First-principles data

* Hf6Nb2CrIn3 intermetallic (Cmmm): r²SCAN+rVV10 ΔE_f -0.14 eV atom⁻¹
* Ta2V3Mo intermetallic (R-3m): HSE06 ΔE_f -0.24 eV atom⁻¹
* HfTi2Au (P4/mmm): MS-B86bl ΔE_f -0.29 eV atom⁻¹
* TlLiSSe (Cc): r2SCAN ΔE_f -0.76 eV atom⁻¹
* cadmium mercury zinc telluride (CdHg2Zn2Te5) (R3m): r²SCAN+D3(BJ) ΔE_f -0.36 eV atom⁻¹
* MgAgAsS4 (I-4): BEEF-vdW ΔE_f -0.48 eV atom⁻¹
* Ca3NBi (P6_3/mmc): LDA ΔE_f -1.21 eV atom⁻¹
* Ta2WNi intermetallic (P4/mmm): LDA ΔE_f -0.10 eV atom⁻¹